Computed values

Rh2SbTe2 (space group P6_3/mmc, hexagonal) by r²SCAN+rVV10 => exfoliation energy 42.8 meV/Å², exfoliation energy 115 meV/atom, layer states at Fermi level 0.42 per eV per atom, layer work function 4.99 eV, layer thickness between outermost nuclei 5.66 Å
Ti2TeSe3 (space group C2/m) by r²SCAN+rVV10 => exfoliation energy 20.7 meV/Å², exfoliation energy 77 meV/atom, layer states at Fermi level 0.30 per eV per atom, layer band overlap 0.25 eV, layer work function 5.23 eV
SnRbH (space group P2_1/m, monoclinic) by r²SCAN+rVV10 => exfoliation energy 20.9 meV/Å², exfoliation energy 90 meV/atom, layer ionisation energy 2.45 eV
BaSeS (space group Cmcm, orthorhombic) by r²SCAN+rVV10 => exfoliation energy 23.2 meV/Å², exfoliation energy 74 meV/atom, exfoliation energy from a better stacking 24.2 meV/Å², layer ionisation energy 5.00 eV